- Al2TeSSe (Cc, #9), lattice parameters set to Ga2TeSSe values: r2SCAN lowest optical phonon at the zone centre (negative if imaginary) 54.52 cm⁻¹, mean electronic relative permittivity 4.923, long-wavelength refractive index (mean over directions) 2.219